First-principles data

[HSE06-D3//r2SCAN+rVV10] HCl/GaAs(110)-(OH,H) with one OH on every top Ga and one H on every top As, coverage 0.74 per nm², reacted: split into Cl (on Ga) and OH2 (with OH from the surface, unbound), 1 Cl-H bond opened (remark: not checked against measurements; the surface is metastable, as it has a lower form): reactive chemisorption energy, gas-phase reference (negative = exothermic) = -1.42 eV
[DFT-r2SCAN] tetragonal ditantalum silicide in I4/mcm, off-center C on the Ta site: ΔV_rel, 192-site supercell = -2.2 Å³, shortest defect–Ta distance = 2.14 angstrom, off-centre displacement of the C defect atom from its site = 1.40 angstrom, QTAIM charge of the C defect atom = -1.52 e
[harmonic transition-state theory on r2SCAN+rVV10//rev-vdW-DF2] dissociation of adsorbed SiBr3CH3 into adsorbed SiBr3 and CH3 on the Si-terminated TaSi2(10-12) surface (remark: the same calculation in rev-vdW-DF2 missed its lab check on barriers; only an estimate, as no saddle converged; further bonds break past the saddle): log10(kf/s⁻¹) at 200 °C = -3.9, log10(kf/s⁻¹) at 300 °C = -0.9, log10(kf/s⁻¹) at 400 °C = 1.3, log10 of the site-normalized backward rate constant in s⁻¹ at unit coverages, 300 °C = -6.5, log10 of the reactive sticking coefficient at 300 °C = -13.6
[ωB97M-V//ωB97X-D3(BJ)] gas-phase reaction Ru(EtCp)(dmpd) + Si(NH2)4 → Ru(NHSi(NH2)3)(EtCp) + Hdmpd, second reactant: a molecular model of an amino group; surface modeled: silicon nitride; Hdmpd: 2,4-dimethyl-1,3-pentadiene, dmpd: 2,4-dimethylpentadienyl (remark: not checked against measurements; the new group bends back onto the metal, which a surface may not allow): reaction enthalpy ΔHr (298 K) = 122.5 kJ/mol, reaction free energy ΔG at 100 °C and 1 bar = 101.5 kJ/mol, reaction free energy ΔG at 200 °C and 1 bar = 97.1 kJ/mol, reaction free energy ΔG at 300 °C and 1 bar = 93.0 kJ/mol, reaction free energy ΔG at 400 °C and 1 bar = 89.1 kJ/mol
[ωB97M-V//r2SCAN+rVV10] H-covered GaN(0001) surface with (2×2) periodicity and N adatoms, neutral B atom on Ga's site, periodic surface cell, 1.05 nm² (remark: r2SCAN+rVV10 missed its lab check): segregation energy from the fifth atomic layer to the top atomic layer (a covered site) (negative if favourable) = -0.56 eV, seg. energy (5th → 3rd atomic plane, negative if the 3rd is preferred) = -0.23 eV
[PBEsol on HSE06 geometries] amorphous InGaZn4O7 capped with amorphous Al2O3, model's only O atom bonded to two Ga, one Al and one Zn in the amorphous InGaZn4O7 in a stack (remark: atoms' shifts narrowly missed their lab check; one small model of the interface): oxygen 1s core-level binding-energy shift (initial state) from the average over the amorphous InGaZn4O7 interior = 0.59 eV
[r2SCAN on r2SCAN+rVV10 geometries] isolated AlN(100) slab of 5 cation planes built from the B1 (Fm-3m) phase, nothing adsorbed on either face (remark: not checked against measurements): surface energy (mean of both faces) = 1.5 J m⁻², E − E_bulk(wurtzite, P63mc) = 643.4 meV per cation, energy of the crystal that it was cut from relative to the bulk wurtzite (P63mc) phase = 331.0 meV per cation, absolute electrostatic potential energy difference between the vacuum regions on either side of the slab = 0.00 eV
[harmonic transition-state theory on rev-vdW-DF2] *Ru(CH2CHCHCH2) → *Ru(CH2CHCHCH) + *H over Ru(10-11) (remark: this method missed its lab check on barriers): log10(kf/s⁻¹) at 200 °C = 11.0, log10(kf/s⁻¹) at 300 °C = 11.3, log10(kf/s⁻¹) at 400 °C = 11.5, log10 of the site-normalized backward rate constant in s⁻¹ at unit coverages, 300 °C = 7.3
[DFT-HSE06] O vacancy with added 2 H near the interface of SiO2 on the polar faces of 4H-SiC, in a-SiO2 0.9 Å from interface 1, the Si-face 4H-SiC(0001)/a-SiO2 interface (remark: one site in one model; the passivant doesn't stay bonded at the defect): net spin magnetic moment in charge state +3 = 1 Bohr magnetons, largest Hirshfeld atomic magnetic moment, on Si, in charge state +3 = 0.56 Bohr magnetons
[LAK ΔSCF on r2SCAN geometries] amorphous HfO2 between TaN(001) electrodes, N atom (bonded to 5 Ta at 2.13 to 2.34 Å and 1 Hf at 2.63 Å; in the electrode's outer plane) in a stack (remark: atoms' shifts narrowly missed their lab check; one small model of the interface): N 1s binding energy relative to the Fermi level, calibrated to one measured line = 397.76 eV, N 1s binding energy shift relative to the average peak position in the electrode interior = -0.07 eV
[HISS + transition-state theory with a kT/h prefactor] O-vacancy defect near the interface of an amorphous HfO2 film on amorphous SiO2, 0.8 Å into the amorphous SiO2 from interface 1, total charge 0, reaction: the O vacancy + H2 → 2 H on its cations (remark: one path at one site in one model; the bonds that change differ from those named; may include a change elsewhere in the stack; not checked against measurements): log10 of the forward rate constant (s⁻¹) from the ZPE-corrected barrier at 125 °C = -23.9, log10 of the forward rate constant (s⁻¹) from the ZPE-corrected barrier at 400 °C = -8.7, decadic logarithm of the ZPVE-corrected rate constant of the reverse reaction in s⁻¹ at 125 °C = -10.8, decadic logarithm of the ZPVE-corrected rate constant of the reverse reaction in s⁻¹ at 400 °C = -0.9
[optB88-vdW//rev-vdW-DF2] Co(CO)3(NO)* dissociation into Co(CO)2(NO)* and CO* on the Al/Co-terminated CoAl(110) surface (remark: this method puts whole depositions too far uphill): ΔE_rxn (species adsorbed separately) = -1.28 eV
[ωB97M-V without VV10//ωB97X-D3(BJ)] gaseous c-C5H10, name: cyclopentane: permanent dipole moment (PDM) = 0.02 D, electronic contribution to the mean static polarizability = 8.95 Å³
[HSE06 on r2SCAN geometries] a-In-Ga-O (cation ratio In:Ga = 2:1), O atom (bonded to 2 In and 1 Ga; to 3 In and 1 Ga without the defect; 1.66 Å from the defect) at an O vacancy (charge +2; the missing O was bonded to 2 In and 1 Ga; nearest metals Ga at 1.8 Å, In at 2.5 Å, In at 2.6 Å, In at 2.9 Å and In at 3.4 Å) (remark: such values missed their lab check; a learned potential made the glass; includes a lasting rearrangement of the glass; the sign means little, as η is near 1): ¹⁷O quadrupolar coupling constant C_Q = -4.23 MHz
[r2SCAN on HSE06 geometries] monoclinic IGZO in P2/m, Al–vacancy defect pair (AlZn–VIn), Ga and Zn ordered in rows, charge -1, spin 1/2, on the In site with 6 O at a mean 2.19 Å, about Cs symmetry, nucleus: Zn with 5 O at 1.96 to 2.22 Å, 2.02 Å from the atom with the most spin (remark: the isotropic part lacks core polarization): ⁶⁷Zn Fermi contact parameter a = -25.0 MHz, axial component (A∥ − A_iso)/2 of the ⁶⁷Zn hyperfine tensor = 3.75 MHz
[HISS] H interstitial in amorphous In-Ga-O (In:Ga = 1:5) (remark: a learned potential made the glass; not checked against measurements): site-to-site spread (1σ) in the (+1/-1) defect level with only the hydride included in charge state -1 = 0.21 eV